Compound, Case, Functional, Remark, Transition level above valence band of amorphous SiO2 (+1/0) [eV], Transition level below conduction band of amorphous SiO2 (+1/0) [eV]
near-interface O vacancy in SiO2/4H-SiC(11-20), "layer: amorphous SiO2, distance from interface 1: 0.6 Å, bonded atoms: 2 Si", HSE06 hybrid DFT, one site in one model; this method missed its lab check, 2.52, 4.95